Calculated properties

1. CaTiGe2O7 (C2), -1% biaxial strain in the (001) plane: hybrid DFT (HSE06) longest distance from O to its first shell of neighbours 1.916 Å, strain normal to the (001) plane 0.974 %
2. wolframite-type GaTaO<sub>4</sub>, -2% isotropic strain within the (010) plane: hybrid DFT (HSE06) longest distance from O to its first shell of neighbours 2.119 Å, strain normal to the (010) plane 1.983 %
3. C<sub>6</sub>H<sub>11</sub>NO<sub>2</sub> (Pna2<sub>1</sub>): r2SCAN+D3(BJ) longest distance from O to its first shell of neighbours 1.265 Å
4. Mg<sub>4</sub>TiSnO<sub>8</sub> (P-1), -1% isotropic strain within the (001) plane: DFT (r2SCAN) longest distance from O to its first shell of neighbours 2.232 Å, strain normal to the (001) plane 0.711 %
5. Pb<sub>2</sub>SiO<sub>4</sub> (Pnma), at 2.5 GPa: DFT (r2SCAN) longest distance from O to its first shell of neighbours 1.648 Å, change in volume -4.918 %
6. monoclinic BaBiO3 (C2/m), -1.5% uniaxial strain along [001]: hybrid DFT (HSE06) longest distance from O to its first shell of neighbours 2.318 Å, mean transverse strain 0.504 %
7. La2O3 (Pnma), +0.5% biaxial strain in the (100) plane: DFT (r2SCAN) longest distance from O to its first shell of neighbours 2.790 Å, strain normal to the (100) plane -0.425 %
8. C<sub>18</sub>H<sub>8</sub>N<sub>4</sub>O<sub>2</sub> (C2/m), at 6 GPa: HSE06+D3 longest distance from O to its first shell of neighbours 1.228 Å, change in volume -17.94 %